Simulation summary

With r2SCAN+rVV10, we obtain for PbBi2Te3Se (space group Pm, No. 6) an enthalpy of mixing ΔH_mix from the R-3m end members PbBi2Te4 and PbBi2Se4 of 8.894 meV atom⁻¹.